First-principles data

Formula, Symmetry, Case, Functional, Remark, Energy relative to the ordered P-4m2 structure [meV per atom]
ordered Sn0.25Ge0.75, "C2/m, #12", -, DFT (LDA), doubtful: it includes the strain energy of another functional's geometry, -7.290
CuPt-ordered In0.5Al0.5P, -, -, PET-OMat-S (machine-learned potential), -, 15.97
Pb2Cs2Cl3Br3, "P4mm, #99", -, DFT-PBE, doubtful: it includes the strain energy of another functional's geometry, -0.795
ordered Mg0.5Zn0.5O, "F-43m, #216", -, DFT-PBEsol, -, 2.456
GaAlPAs, "C2, #5", -, DFT-PBE, doubtful: it includes the strain energy of another functional's geometry, 0.269
rubidium potassium silver oxide Rb3K3Ag2O2, "P4mm, #99", -, WC, doubtful: it includes the strain energy of another functional's geometry, -0.401
ordered Hg0.5Cd0.5Te, "R3m, #160", -, PBEsol0, doubtful: it includes the strain energy of another functional's geometry, -0.746
HfZr3O8, C2/c, -, DFT-PBE, -, -0.156
ordered MgS0.5Se0.5, "F-43m, #216", -, DFT-HSE06, doubtful: it includes the strain energy of another functional's geometry, 2.382
ordered Ga0.5In0.5Sb, "F-43m, #216", -, HSE03, doubtful: it includes the strain energy of another functional's geometry, 6.998
ordered Al0.5Ga0.5P, "R3m, #160", -, PBEsol+D3(BJ), doubtful: it includes the strain energy of another functional's geometry, -0.087
GaBP2, "P-4m2, #115", "Pmm2-type order, 67% pairs of dissimilar atoms", DFT-PBE, -, 13.85
ZrHf3O8, I-42d, -, MS2, doubtful: it includes the strain energy of another functional's geometry, 0.370
HfZrO4, Pban, -, SevenNet-l3i5 (machine-learned potential), -, -2.794
AlInSb2, Ima2, -, SCAN, doubtful: it includes the strain energy of another functional's geometry, 3.097
ordered AlP0.5As0.5, "F-43m, #216", -, DFT (LDA), doubtful: it includes the strain energy of another functional's geometry, 1.549
InScN2, R3m, -, DFT (LDA), -, -3.102
ordered CdSe0.5S0.5, "F-43m, #216", -, Stillinger-Weber (force field), -, 1.668
Ga2PAs, F-43m, -, MACE-MPA-0 (machine-learned potential), -, 1.530
ordered AlSb0.5As0.5, "F-43m, #216", -, DFT-PBE, doubtful: it includes the strain energy of another functional's geometry, 6.174
ordered Al0.5Ga0.5As, "Ima2, #46", -, PW91, doubtful: it includes the strain energy of another functional's geometry, -0.443
ordered Ga0.25Al0.75Sb, "I-42m, #121", -, MACE-MPA-0 (machine-learned potential), -, -0.799
ordered InSb0.5As0.5, "Ima2, #46", -, PET-OMat-S (machine-learned potential), -, 1.847
Ga2PN, "P-4m2, #115", atomic ordering with P222 symmetry, DFT (LDA), -, 0.001